GGA-PBEsol predicts that Al2BP3 (No. 156) (under uniaxial strain of +1% in the [0001] direction) has an E_strained − E_unstrained of 1.101 meV atom⁻¹ and a uniaxial normal stress (compression negative) of 2.084 GPa.

r2SCAN-L predicts that ZrSi2C3 (Imm2) (-3.6% biaxial strain in the (100) plane) has an E_strained − E_unstrained of 47.68 meV atom⁻¹ and a mean in-plane stress σ∥ (positive = tensile) of -17.86 GPa.

PET-MAD-S 1.6 (machine-learned potential) predicts that CuO (copper monoxide) (No. 131) (under uniaxial strain of +1.2% in the [001] direction) has an E_strained − E_unstrained of 1.272 meV atom⁻¹ and a uniaxial normal stress (compression negative) of 3.252 GPa.

r²SCAN gives cubic perovskite potassium trifluoromagnesate (+2.25% [001]/[110] shear strain) an E_strained − E_unstrained of 1.042 meV atom⁻¹ and a τ of 1.165 GPa.

LDA gives MoNiAl2 (No. 225) ((001) plane strained biaxially by +2%) (remark: doubtful) an E_strained − E_unstrained of 7.201 meV atom⁻¹.

GGA-PBEsol predicts that half-Heusler ScAuSn (No. 216) (under uniaxial strain of -2% in the [001] direction) has an E_strained − E_unstrained of 2.934 meV atom⁻¹ and a uniaxial normal stress (compression negative) of -2.077 GPa.

GGA-PBEsol gives Mg2SnGeN4 (No. 31) (under uniaxial strain of -0.5% in the [100] direction) an E_strained − E_unstrained of 0.233 meV atom⁻¹ and a uniaxial normal stress (compression negative) of -1.171 GPa.

GGA-PBEsol gives chalcostibite CuSbS2 (Pnma) (-0.8% uniaxial strain along [010]) an E_strained − E_unstrained of 0.343 meV atom⁻¹ and a uniaxial normal stress (compression negative) of -0.687 GPa.

r²SCAN gives CuAl3P2Se2 (No. 115) ((001) plane strained biaxially by -1%) an E_strained − E_unstrained of 1.524 meV atom⁻¹ and a mean in-plane stress σ∥ (positive = tensile) of -1.170 GPa.

GGA-PBEsol gives Si6CSn2Ge3 (C2) (+1.6% biaxial strain in the (001) plane, other dimensions held) an E_strained − E_unstrained of 6.258 meV atom⁻¹ and a mean in-plane stress σ∥ (positive = tensile) of 2.965 GPa.

EAM (force field) predicts that fcc metallic silver (under uniaxial strain of +0.8% in the [111] direction) has an E_strained − E_unstrained of 0.485 meV atom⁻¹ and a uniaxial normal stress (compression negative) of 1.132 GPa.

GFN1-xTB (tight binding) gives CV2 (No. 164) (under uniaxial strain of -2.4% in the [11-20] direction) an E_strained − E_unstrained of 3.416 meV atom⁻¹ and a uniaxial normal stress (compression negative) of -4.831 GPa.